First-principles data

- SiH$_2$I–I bond-breaking step SiH$_2$I$_2$* → SiH$_2$I* + I* on Si-terminated CoSi$_2$(111) with 1.8 PF$_3$ nm⁻² preadsorbed, simulation cell of 1.12 nm² in the surface plane: harmonic transition-state theory on rev-vdW-DF2 (remark: this method missed its lab check on clean surfaces' barriers; any barrier to entering the layer is left out) log₁₀ of the reaction probability per gas-surface collision at 300 °C, without blocking by the layer -3.8
- hexagonal La$_2$O$_3$ (space group P$\bar{3}$m1), (Al$_{\mathrm{La}}$ + Al$_{\mathrm{La}}$) complex, charge +1, spin 1/2, about C1 symmetry, nucleus: Al with 4 O at 1.77 to 1.85 Å and 1 Al at 2.65 Å, part of the defect, 3.35 Å from the atom with the most spin: PBEsol on HSE06 geometries (remark: the isotropic part lacks core polarization) a$_{iso}$(²⁷Al) -1.97 MHz, axial part b of the aluminum-27 hyperfine interaction (A∥ = A$_{iso}$ + 2b) 0.41 MHz
- carbon on the oxygen site with added hydrogen near the interface of a-SiO$_2$ on a-InGaZnO$_4$, 2.5 Å from interface 2 on the amorphous InGaZnO$_4$ side: HSE (remark: one site in one model; a metastable level; the glass itself may hold the carrier; includes a wider rearrangement of the stack; an unsure charge correction; this method missed its lab check) (+4/+3) charge transition level above the a-InGaZnO$_4$ VBM 1.65 eV
- As dangling bond, one As, one Ga and one In backbond, near the Al$_2$O$_3$/In$_{0.5}$Ga$_{0.5}$As(001) interface with As-terminated In$_{0.5}$Ga$_{0.5}$As, 1.4 Å into the In0.5Ga0.5As from interface 2, the lower As-terminated (001) face of In0.5Ga0.5As against Al2O3, total charge 0, reaction: As-H → H in one of that atom's back bonds: HSE (remark: one path at one site in one model; the bonds that change differ from those named; the reactants have a lower arrangement; not checked against measurements) barrier for the forward reaction 0.67 eV, reaction energy ΔE$_r$ (E$_{FS}$ − E$_{IS}$) -0.82 eV
- aluminum on the gallium site with added fluorine near the interface of a-Al$_2$O$_3$ on a-InGaZnO$_4$, 2.2 Å from interface 1 on the amorphous InGaZnO$_4$ side: HSE (remark: one site in one model; includes a wider rearrangement of the stack; not checked against measurements) E$_{bind}$ (> 0 if bound) relative to interstitial F 6.3 Å into amorphous InGaZnO$_4$, E$_F$ at VBM (a-InGaZnO$_4$) -0.32 eV
- ZnS in the cubic F-43m structure with 3.12% of the S atoms replaced by Br (8.0×10²⁰ cm⁻³), neutral dopants on a regular lattice, r2SCAN cell of the dopant-free crystal, SOC off: HSE06 on r2SCAN geometries (remark: not checked against measurements) number of conduction electrons per impurity atom 1, calculated band gap of the pristine host 3.357 eV
- AlGa$_7$As$_8$ (space group F$\bar{4}$3m), point defect Ag$_{\mathrm{i}}$, ordered phase of the alloy: HSE (remark: a lower state may be missing; this method missed its lab check) most positive thermodynamically stable charge state 1 e, lowest stable defect charge state 0.00 e
- GaN, (Al$_{\mathrm{Ga}}$ + Zn$_{\mathrm{Ga}}$) complex, charge 0, spin 1/2, about C1 symmetry, nucleus: Ga with 4 N at 1.95 Å, 5.04 Å from the atom with the most spin: PBEsol on HSE06 geometries (remark: the sign means little, as η is near 1) e²qQ/h for ⁶⁹Ga 1.65 MHz
- reaction MoCp2Cl2* + H* → MoCp2Cl* + HCl* on Mo(110): harmonic transition-state theory on optB88-vdW//rev-vdW-DF2 (remark: the same calculation in rev-vdW-DF2 missed its lab check on barriers; the barrier may be far too high, as the path may not begin at the reactant's lowest pose; the path's real top is probably higher; probably too high; only an estimate, as no saddle converged) log10 of the forward rate constant in s⁻¹ at 200 °C, per site at unit coverages -19.4, log10 of the forward rate constant in s⁻¹ at 300 °C, per site at unit coverages -13.3, log10 of the forward rate constant in s⁻¹ at 400 °C, per site at unit coverages -9.1
- amorphous oxide of In and Zn in the atomic ratio 1:5, O atom (neighbours Zn at 1.98 Å (which has 4 O), Zn at 2.05 Å (4 O), Zn at 2.05 Å (4 O), In at 2.22 Å (5 O); 2.46 Å from the defect) at an O vacancy (charge +2; the missing O was bonded to 1 In and 3 Zn; nearest metals Zn at 2.2 Å, In at 2.3 Å, Zn at 2.3 Å, Zn at 2.5 Å and Zn at 3.3 Å), broadening = 1 eV, energy calibrated to expt. ZnO peak: r2SCAN with half a core hole (remark: not checked against measurements; a learned potential made the glass) σ$_{abs}$ at the only O K-edge peak 1.37 Mb
- the aqueous cleavage of the Si-C bond of Si(OSiH3)(OH)2-CH3 (a cluster model of a low-k organosilicate) by NH2O⁻, 3 further explicit waters, etchant at 1 mol/L, associative path: r2SCAN-D4/SMD//B3LYP-D4 (remark: this method missed its lab check; B3LYP-D4 and ωB97M-V disagree, so the saddle may be misplaced) effective activation Gibbs energy at 25 °C (maximum rise above the lowest preceding minimum, reactants included) 148.8 kJ mol⁻¹, log10 of the per-bond transition state theory rate in s⁻¹ at 25 °C in 1 M etchant -13.3
- Ge (Fd-3m) doped with 0.781 at.% substitutional Ti (3.4×10²⁰ cm⁻³), periodically doped with neutral impurities, r2SCAN cell parameters from before doping, excluding SOC, CB edge read at the L point: HSE06 on r2SCAN geometries (remark: not checked against measurements; the band edge that is followed isn't the host's outermost in this method) calculated band gap of the pristine host 0.736 eV